Simulation summary

orthorhombic In₂Ga₂AsSb₃ (space group Pmm2, no. 25), biaxially strained by +2% in the (100) plane / rev-vdW-DF2 / E(ε) − E(0): 5.884 meV/atom / average of the two in-plane principal stresses (tension taken as positive): 1.530 GPa
trigonal HfNbN₂ (space group P3̄m1, no. 164) / SevenNet-0 (machine-learned potential) / softest optical mode frequency at q = 0 (negative if unstable): 83.68 cm-1
MoNi4 (space group R-3m) / r2SCAN / softest optical mode frequency at q = 0 (negative if unstable): 83.97 cm-1
B6SbP5 (space group P31m) / HSE06 (remark: doubtful: it includes the strain energy of another functional's geometry) / mixing energy relative to BP and BSb in the P63mc structure: 50.16 meV/atom